clean (111) facet of Cu, reaction HfCp(NMe2)3 → Hf(C5H5)(NMe2)2* + NMe2* (HfCp(NMe2)3 = (cyclopentadienyl)tris(dimethylamido)hafnium) at a full inhibitor layer of 3-hexyne (bound by hexyne → C6H9* + ½ H2; 2.7 per nm²), less one molecule per cell,, in-plane cell area 1.48 nm², pressure of the gas 10 Pa by transition-state theory on r²SCAN+rVV10 (remark: not checked against measurements; an unconfirmed saddle; the inhibitors move aside, over an unknown barrier; with estimated vibrations) => log10 A (s⁻¹), reaction from the adsorbed state, 250 °C 9.8, log10 of the rate constant from the adsorbed state in s⁻¹ at 250 °C -6.8
a-Si$_{3}$N$_{4}$ with 4.3 NH$_{2}$/nm² and 4.3 NH/nm², reaction N-H* + MoO2(acac)2 → N-MoO2(acac)* + Hacac (MoO2(acac)2 = bis(acetylacetonato)dioxomolybdenum) at a full inhibitor layer of acetylacetone (enol) (bound by Hacac + NH2* → C5H7O2* + NH3; 3.4 per nm²), cell footprint 1.16 nm² by optB88-vdW//r²SCAN+rVV10 (remark: not checked against measurements; crowded by its periodic images; from a constrained structure, not a true saddle; its edge-sharing tetrahedra may be unusually reactive; one patch of a glass that a learned potential made; the slab has a lower form) => activation energy from the adsorbed state 4.76 eV
rhombohedral Tl$_{2}$Li$_{5}$ [#166], r2SCAN-optimized geometry by r2SCAN meta-GGA => ballistic conductance per unit area across the (0001) plane 0.591 ×10¹⁵ S/m², ballistic conductance per unit area across the (10$\bar{1}$0) plane 0.593 ×10¹⁵ S/m², ballistic conductance per unit area across the (11$\bar{2}$0) plane 0.579 ×10¹⁵ S/m², ballistic conductance per unit area across the (10$\bar{1}$1) plane 0.597 ×10¹⁵ S/m²
monoclinic Hf$_{0.5}$Zr$_{0.5}$O$_{2}$, space group P21/c, doped with boron (6.25% of cation sites) and containing 1.56% compensating oxygen vacancies, cell and ions relaxed to zero stress, single Hf$_{15}$Zr$_{15}$B$_{2}$O$_{63}$ SQS cell by r²SCAN+rVV10 => β 99.1 degrees, cell volume normalised by the number of cation sites 34.64 Å^3